Simulation summary

ZnAl7 (#225) by DFT (r2SCAN) => Zn-3d N(EF) per eV per Zn atom 0.016, Al-3p N(EF) per eV per Al atom 0.20
KCeTiO4 (#129) by r²SCAN+U => V/N 14.1 Å³/atom
VNiPd2As2 (#26) by DFT (r2SCAN) => ρλ product along the least favorable axis 49.9 ×10⁻¹⁶ Ω m²
YIr3B (#221) by DFT (r2SCAN) => R(450 nm) 53 %, R(550 nm) 47 %, R(633 nm) 43 %, R(650 nm) 43 %